Computed values

Task: estimate the r2SCAN+U and HSE06 result for SrFe(SeO4)2 (#2).
Answer: strongest IR peak position 849 1/cm, integrated IR intensity (strongest peak) 973 km/mol, total infrared intensity 4961 km/mol and largest ωLO among the polar modes 914 1/cm

Task: estimate the r2SCAN+rVV10 and r2SCAN result for Ca[B(OH)4]2·2H2O (#13).
Answer: strongest IR peak position 3267 1/cm, integrated IR intensity (strongest peak) 5389 km/mol, total infrared intensity 24354 km/mol and largest ωLO among the polar modes 3601 1/cm